PBEsol run on Bi₂GeO₅ (Cmc2₁, orthorhombic) finished: optical absorption threshold at 10 per micron = 3.744 eV, R(589 nm) = 18.89 %, n at 589 nm = 2.538, extinction coefficient at 589 nm = 0.000, n at 193 nm = 2.408, extinction coefficient at 193 nm = 1.503